Task: estimate the GGA-PBEsol result for tetragonal iron hemiboride (space group I4/mcm) (at p = 16 GPa).
Answer: theoretical band gap Eg 0.0 eV
In experiments on Fe2B (I4/mcm) at ambient pressure, the band gap is 0 eV (a metal, no gap).

Task: estimate the GGA-PBEsol result for ZnGaAsS (space group R3m) (+0.75% biaxial strain parallel to (0001)).
Answer: theoretical band gap Eg 0.9 eV

Q: What does HSE06+D3(BJ) give for 2H-TaS2 (space group P63/mmc) (+3% biaxial strain in the (0001) plane)?
A: The theoretical band gap Eg is 0.0 eV.

Task: estimate the rVV10 result for ZnPbSSe (space group P-6m2).
Answer: theoretical band gap Eg 0.2 eV